Simulation summary

Compound & Case & Theory & Remark & Result \\
\hline
bare (0001)-oriented β-Si$_{3}$N$_{4}$ surface & C atom (bonded to 3 H and N; one of 4 alike) of intact adsorbed W(NtBu)2(NMe2)2, adsorbed at an areal density of 0.67/nm² & r2SCAN ΔSCF on r2SCAN+rVV10 geometries & its lab check passed, but had no case like this; the surface is metastable, as it has a lower form; partly dissociated, with a bond stretched by over 18% & C 1s core-level binding energy (CLBE, from the surface's pre-adsorption vacuum level, aligned to one measured peak) 291.04 eV \\
bare Cu(111) & C atom (in CH3Cd; bonded to 3 H and Cd) of reacted CdMe2 (split into CH3Cd (on Cu) and CH3 (on Cu)), coverage 1.14 per nm² & r2SCAN ΔSCF on r2SCAN+rVV10 geometries & its lab check passed, but had no case like this; other products may be lower; the hole is probably overscreened in this small cell; a charge-transfer final state, so the main line may lie higher & BE(C 1s) relative to the Fermi edge with single-line experimental calibration 283.09 eV \\
2×1-reconstructed Ge(100) slab with both atoms of every dimer singly H-terminated & C atom (in C2H5Zn; bonded to 3 H and C) of the adsorbed product of the step Ge-H* + ZnEt2 → Ge-ZnEt* + C2H6, adsorbed at an areal density of 0.78/nm² & PBEsol ΔSCF on r2SCAN+rVV10 geometries & its lab check passed, but had no case like this; the product may have lower forms & C 1s core-level binding energy (CLBE, from the surface's pre-adsorption vacuum level, aligned to one measured peak) 289.25 eV \\
bare 4H-SiC(11$\bar{2}$0) & surface C atom (bonded to H and 3 Si; 0.1 Å below the adsorbate-free surface's top heavy atom) beside reacted acetic acid (split into C2H3O2 (on C and Si) and H (on C)), adsorbed at an areal density of 0.93/nm² & r2SCAN ΔSCF on r2SCAN+rVV10 geometries & other products may be lower & C 1s core-level binding energy (CLBE, from the surface's pre-adsorption vacuum level, aligned to one measured peak) 288.17 eV; C 1s CLS relative to the substrate component 0.36 eV; C 1s CLS in the initial-state approximation, relative to the substrate peak -0.05 eV; C 1s core-level shift from the substrate line (final-state part only) 0.41 eV \\
bare monoclinic HfO2(-111) & C atom (in C3H5O2; bonded to 2 O and C) of reacted EtCOOH (split into C3H5O2 (on Hf) and H (on O)), coverage 0.76 per nm² & PBEsol ΔSCF on r2SCAN+rVV10 geometries & its lab check passed, but had no case like this; other products may be lower; less sure, as electrons probably drifted into a level that the hole pulls down & C 1s core-level binding energy (CLBE, from the surface's pre-adsorption vacuum level, aligned to one measured peak) 293.67 eV \\
α-cristobalite SiO$_{2}$(101) surface with 4.9 single silanol groups per nm² & C atom (bonded to 3 H and O; one of 5 alike) of intact adsorbed Ta(OMe)5, adsorbed at an areal density of 0.61/nm² & r2SCAN ΔSCF on r2SCAN+rVV10 geometries & its lab check passed, but had no case like this & C 1s core-level binding energy (CLBE, from the surface's pre-adsorption vacuum level, aligned to one measured peak) 291.59 eV \\
clean (111)-oriented Cu$_{2}$O surface & C atom (in C5HF6O2; bonded to 3 F and C; one of 2 alike) of reacted hexafluoroacetylacetone (enol) (split into C5HF6O2 (on Cu) and H (on O)), adsorbed at an areal density of 0.81/nm² & r2SCAN ΔSCF on r2SCAN+rVV10 geometries & its lab check passed, but had no case like this; another termination may be more stable; the surface is metastable, as it has a lower form; includes a rearrangement of the slab; other products may be lower; less sure, as electrons probably drifted into a level that the hole pulls down & C 1s core-level binding energy (CLBE, from the surface's pre-adsorption vacuum level, aligned to one measured peak) 297.35 eV \\
bare Mo(110) surface & C atom (bonded to H and 2 C, and to Mo of the surface; C-C 1.48 to 1.50 Å, C-surface Mo 2.15 Å) of intact adsorbed Mo(C6H6)2, adsorbed at an areal density of 0.89/nm² & RPBE ΔSCF on r2SCAN+rVV10 geometries & its lab check passed, but had no case like this; partly dissociated, with a bond stretched by over 18% & BE(C 1s) relative to the Fermi edge with single-line experimental calibration 283.59 eV \\